compound & functional & oxygen coverage [ML] \\
\hline
O/Pd(1 ML)/Au(111) (1000 L O₂ dosed at 350 K) & kinetic Monte Carlo on the mean of r2SCAN and BEEF-vdW & 0.25 \\